First-principles data

compound  symmetry  case  method  remark  enthalpy change ΔH at a tensile strain of 55% [meV/atom]  enthalpy change ΔH at a tensile strain of 57.5% [meV/atom]  enthalpy change ΔH at a tensile strain of 60% [meV/atom]  enthalpy change ΔH at a tensile strain of 62.5% [meV/atom]  enthalpy change ΔH at a tensile strain of 65% [meV/atom]
PtAl₂  No. 225  CaF2 prototype, tensile axis ∥ [100], constant hydrostatic P = 8 GPa, other σij relaxed, σ = ε = 0 under pressure alone  r2SCAN  past the first instability in r2SCAN  1135.5  1223.6  1310.9  1396.6  1480.0